an O vacancy near the interface of amorphous ZrO2 on amorphous Al2O3, 5.2 Å into the amorphous Al2O3 from interface 1
functional: HISS
remark: one site in one model; a metastable level in HSE06; a nearby site is lower; a lower state of another sort isn't counted; a lower structure may be missing; the same calculation in HSE06 missed its lab check
thermodynamic transition level ε(+2/+1) relative to the valence band maximum of amorphous ZrO2: 3.42 eV